Computed values

formula, system, method, remark, "log10 of the rate constant of crossing the barrier in s⁻¹ (from the start of the path, 100 °C)", "log10 of the rate constant of crossing the barrier in s⁻¹ (from the start of the path, 200 °C)", "log10 of the rate constant of crossing the barrier in s⁻¹ (from the start of the path, 300 °C)", "log10 of the rate constant of crossing the barrier in s⁻¹ (from the start of the path, 400 °C)"
amorphous SiO2 with 4.1 OH per nm², "reaction O-H* + O-VOCl2* → (O)2VOCl* + HCl (later ligand exchange; following O-H* + VOCl3 → O-VOCl2* + HCl; the grafted V is bonded to one O of the surface), 1.45 nm² cell", transition-state theory on HSE06-D3(BJ)//r²SCAN+rVV10, r2SCAN+rVV10 missed its lab check on barriers; one patch of a glass that a learned potential made, 3.4, 5.1, 6.2, 7.0